{"formula": "Y-Ni-Ru-Ga compound Y4Ni2Ru2Ga", "sg": "Cm, monoclinic", "xc": "DFT-r2SCAN", "ΔH_f [eV/atom]": -0.47}
{"formula": "Na3GaF6 (sodium gallium fluoride)", "sg": "R-3, rhombohedral", "case": "point defect Pb_Ga, substitution level 1/4", "xc": "DD-RSH-CAM", "calculated E_LUMO − E_HOMO [eV]": 4.977, "net spin magnetisation per cell [μ_B]": 1, "maximum site-projected spin moment [μ_B]": 0.302}